{"compound": "Ba8Ta7WO16N8", "space_group": "P4mm", "method": "r2SCANh", "density ρ [g/cm^3]": 8.57, "signed distance to the hull of all other phases (positive above) [meV atom⁻¹]": 54}
{"compound": "Pd2Sb3Te", "space_group": "P-3m1", "method": "r2SCAN+rVV10", "density ρ [g/cm^3]": 8.27, "signed distance to the hull of all other phases (positive above) [meV atom⁻¹]": 108, "atomization energy per atom [eV/atom]": 3.56, "total DOS at the Fermi energy [per eV per atom]": 0.48}
{"compound": "cobalt monoboride (CoB)", "space_group": "Cmcm", "system": "spin-restricted", "method": "DFT (r2SCAN)", "density ρ [g/cm^3]": 7.59, "atomization energy per atom [eV/atom]": 5.73, "total DOS at the Fermi energy [per eV per atom]": 0.313, "experimental value": "CoB (Pnma): density = 7.25 g/cm³ (single crystal, 291 K, specific gravity)"}
{"compound": "CuTa2Te4", "space_group": "Pm", "method": "r2SCAN+rVV10", "density ρ [g/cm^3]": 9.17, "signed distance to the hull of all other phases (positive above) [meV atom⁻¹]": 31, "atomization energy per atom [eV/atom]": 4.74, "total DOS at the Fermi energy [per eV per atom]": 0.40}